First-principles data

According to r2SCAN, a neutral O interstitial in Pb4SnS4Se [C2/m] (30-atom cell, from the pure elements) has a formation energy of -0.34 eV.
At the PBEsol level, neutral interstitial bismuth (Bi_{i}) in CsMnBiCl6 [#149] (27 atoms per supercell, pure elements as reference) shows a formation energy of 1.60 eV.
At the PBEsol level, a neutral Hf-on-K antisite in K2HfPoO6 [Fm-3m] (30-atom cell, from the pure elements) shows a formation energy of -2.60 eV.
At the PET-OMat-S (machine-learned potential) level, a neutral Mo vacancy (site 3 of 3) in V3Mo5N8 [P-3m1] (32-atom cell, from the pure elements) shows a formation energy of 1.84 eV.
According to N12, a neutral phosphorus vacancy (VP) (next to 2 La and 4 Y) in LaYP2 [#123] (32 atoms per supercell, pure elements as reference) (remark: doubtful: it includes the strain energy of another functional's geometry) has a formation energy of 2.69 eV.
At the LDA level, neutral interstitial hydrogen (H_{i}) in WTiSn2S8 [#12] (24 atoms per supercell, pure elements as reference) (remark: doubtful: it includes the strain energy of another functional's geometry) shows a formation energy of 1.87 eV.
At the r²SCAN+rVV10 level, a neutral sulfur vacancy (VS) (next to 1 Ag, 1 Sc and 2 Zr) in ScAgZrS4 [#74] (28 atoms per supercell, pure elements as reference) (remark: doubtful: it includes the strain energy of another functional's geometry) shows a formation energy of 3.74 eV.
At the r²SCAN+SOC level, a neutral Si vacancy (next to 4 Ge) in Si2GeSn [R3m] (32-atom cell, from the pure elements) (remark: doubtful: it includes the strain energy of another functional's geometry) shows a formation energy of 2.39 eV.
According to r²SCAN+SOC, a neutral tin vacancy (VSn) in MgSc2Pd4Sn [#166] (32 atoms per supercell, pure elements as reference) (remark: doubtful: it includes the strain energy of another functional's geometry) has a formation energy of 2.75 eV.
According to WC, a neutral phosphorus-on-chromium antisite (PCr) in CrPO5 [#9] (28 atoms per supercell, pure elements as reference) (remark: doubtful: it includes the strain energy of another functional's geometry) has a formation energy of 1.48 eV.
At the r2SCAN level, a neutral strontium vacancy (VSr) in Sr2AuSb [#225] (32 atoms per supercell, pure elements as reference) (remark: doubtful) shows a formation energy of 3.28 eV.
According to LDA, a neutral cobalt-on-gallium antisite (CoGa) in Heusler HfCo2Ga (32 atoms per supercell, pure elements as reference) (remark: doubtful) has a formation energy of 2.00 eV.
According to r2SCAN, a neutral zinc vacancy (VZn) in CaCu2Zn3 [#191] (36 atoms per supercell, pure elements as reference) has a formation energy of 1.27 eV.
According to r²SCAN+SOC, a neutral calcium vacancy (VCa) (16-fold site) in Ca3PtZn8 [#166] (48 atoms per supercell, pure elements as reference) (remark: doubtful) has a formation energy of 1.84 eV.
At the HSE06 level, neutral interstitial hydrogen (H_{i}) in Y8CTe3S3 [#166] (30 atoms per supercell, pure elements as reference) (remark: doubtful: it includes the strain energy of another functional's geometry) shows a formation energy of -0.63 eV.
According to PET-MAD-S 1.6 (machine-learned potential), a neutral silver vacancy (VAg) (next to 6 Ag and 6 Pd) in Pd2Ag5 [#2] (28-atom host supercell, Ag-rich regime) has a formation energy of 1.29 eV.
According to HSE06, a neutral tellurium-on-selenium antisite (TeSe) (site 5 of 5) in Cd8S2Se5Te [#8] (32 atoms per supercell, pure elements as reference) has a formation energy of 0.48 eV.
According to r²SCAN-L, a neutral scandium vacancy (VSc) (8-fold site) in Sc3Cu2Al [#123] (24 atoms per supercell, pure elements as reference) (remark: doubtful: it includes the strain energy of another functional's geometry) has a formation energy of 2.05 eV.
According to r2SCAN, a neutral H interstitial in AgGeTaO5 [C2/c] (32-atom cell, from the pure elements) has a formation energy of 1.54 eV.
At the rVV10 level, neutral interstitial tantalum (Ta_{i}) in TaW3S3Se5 [#8] (24 atoms per supercell, pure elements as reference) (remark: doubtful: the cells may differ in a second way, such as a distortion that only some of them made, so their differences needn't come from the stated change) shows a formation energy of 1.95 eV.
At the r²SCAN+rVV10 level, a neutral oxygen vacancy (VO) (site 1 of 3) in a sheet of As2O3 (20-atom host supercell, O-rich regime) (remark: doubtful: it includes the strain energy of another functional's geometry) shows a formation energy of 3.16 eV.
At the r²SCAN+SOC level, a neutral palladium-on-tin antisite (PdSn) in BaPd4SnP2 [#123] (32 atoms per supercell, pure elements as reference) (remark: doubtful: it includes the strain energy of another functional's geometry) shows a formation energy of 1.57 eV.
At the r2SCAN level, neutral interstitial hydrogen (H_{i}) in cubic KTaO3 (40 atoms per supercell, pure elements as reference) (remark: doubtful) shows a formation energy of 1.40 eV.
According to PET-OMAD-S (machine-learned potential), neutral interstitial tantalum (Ta_{i}) in YTaGe [#139] (30 atoms per supercell, pure elements as reference) has a formation energy of 4.72 eV.